Simulation summary

VTiC₂ (R3m) by r²SCAN -> lowest Γ-point phonon frequency excluding acoustic modes (imaginary reported as negative) 231.5 cm^-1
Fr2CsH3 (I4/mmm) by LDA+SOC -> lowest Γ-point phonon frequency excluding acoustic modes (imaginary reported as negative) 20.15 cm^-1
LaH2I (P-3m1), +1.8% shear strain between [11-20] and [0001] by r2SCAN+D3(BJ) -> lowest Γ-point phonon frequency excluding acoustic modes (imaginary reported as negative) 34.45 cm^-1
AlInSbBi (Pmm2), -2.4% biaxial strain in the (010) plane, other dimensions held by PET-OMAD-S+D3(BJ) (machine-learned potential) -> lowest Γ-point phonon frequency excluding acoustic modes (imaginary reported as negative) 23.88 cm^-1